double perovskite Ba$_{2}$YRuO$_{6}$ / r2SCAN meta-GGA / compression modulus 149 GPa
monoclinic Pd$_{8}$SiSb$_{2}$ in C2/m / r2SCAN meta-GGA / compression modulus 153 GPa
monoclinic Ir-Pd-Zn compound IrPdZn$_{4}$ in C2/m / r2SCAN meta-GGA / compression modulus 155 GPa
Y2Co(SO4)2(TeO3)2 in P-1 / r2SCAN+U / compression modulus 48 GPa
monoclinic lanthanum indium sulfide (LaInS$_{3}$) in P2$_{1}$/m / r2SCAN meta-GGA / compression modulus 70 GPa
ScCu2Al in Fm-3m / r2SCAN meta-GGA / compression modulus 119 GPa
tetragonal BaNi$_{2}$AsP in I4mm / r2SCAN meta-GGA / compression modulus 76 GPa
tetragonal tin niobium molybdenum oxide (SnNbMoO$_{6}$) in P4$_{2}$nm / r2SCAN+U / compression modulus 214 GPa
tetragonal ordered RhIn$_{0.8}$Ga$_{0.2}$ in P4/mmm / r2SCAN meta-GGA / compression modulus 178 GPa
monoclinic lanthanum yttrium phosphide (LaY$_{5}$P$_{6}$) in C2/m / r2SCAN meta-GGA / compression modulus 87 GPa
monoclinic Co-Pd compound Co$_{5}$Pd in C2/m / r2SCAN meta-GGA / compression modulus 198 GPa
trigonal rubidium lead fluoride (Rb$_{2}$PbF$_{6}$) in P$\bar{3}$m1 / r2SCAN meta-GGA / compression modulus 28 GPa